With r²SCAN+rVV10, we obtain for a top Al atom (originally bonded to 3 O and 3 F) carrying 2 Br (the surface has 2 F fewer) on fluorinated α-Al₂O₃(0001) with 15.3 F/nm² (surface area of 1.37 nm² per cell) (remark: a state may be metastable) an atoms-in-molecules (AIM) Bader charge of Al of 2.55 e, a total Bader charge on the ligands of -1.52 e, a displacement of the Al atom away from the surface of 0.11 Å, a shortest bond length between the Al atom and the surface of 1.77 Å and a no. of Al-surface bonds left of 4.
With r²SCAN+rVV10, we obtain for a top Al atom (originally bonded to 5 F) carrying 1 SCH3 (the surface has 1 F fewer) on α-AlF3(01-12) at its fivefold site (1.92 nm² cell) an atoms-in-molecules (AIM) Bader charge of Al of 2.62 e, a total Bader charge on the ligands of -0.71 e, a displacement of the Al atom away from the surface of 0.15 Å, a shortest bond length between the Al atom and the surface of 1.78 Å and a no. of Al-surface bonds left of 5.